Computed values

Formula	Case	Method	Remark	Result
an O vacancy with added 2 H near the interface of amorphous ZrO2 on amorphous SiO2	0.3 Å into the amorphous ZrO2 from interface 1	DFT-r2SCAN	one site in one model; the glass itself may hold the carrier; the same calculation in HSE06 missed its lab check	(0/-2) charge transition level above the a-ZrO2 VBM 3.73 eV
interstitial-type O defect near the boundary of non-crystalline ZrO2 on non-crystalline Al2O3	2.7 Å into amorphous Al2O3 from interface 1, bonded to 1 Al + 1 O at charge +2 and to 2 Al + 1 Zr at charge -2	DFT-r2SCAN	one site in one model; not converged with the cell's size; its depth differs with its charge; the same calculation in HSE06 missed its lab check	(0/-1) charge transition level above the a-ZrO2 VBM 0.54 eV; (-1/-2) charge transition level above the a-ZrO2 VBM 1.03 eV